Computed values

Crystal & Case & Method & Bond length H-Al (the shortest at the defect) [Å] & Mean distance from F to 2 Al neighbours (for the defect's F) [Å] & Net spin moment [μB] \\
\hline
theta-aluminum(III) oxide & hydrogen at an interstitial site complexed with fluorine substituting for oxygen, C1-symmetric defect at the 3-fold O site, q = 0 & DFT (r2SCAN) & 1.601 & 1.893 & 0 \\